Co3PtN (No. 221), (001) in-plane biaxial strain of +2% by SevenNet-0 (machine-learned potential) → energy relative to the unstrained cell 9.456 meV/atom, mean in-plane stress, positive in tension 6.811 GPa
Y2C3N6 (No. 12), (001) in-plane biaxial strain of -1.2% by PBEsol → energy relative to the unstrained cell 1.933 meV/atom, mean in-plane stress, positive in tension -2.109 GPa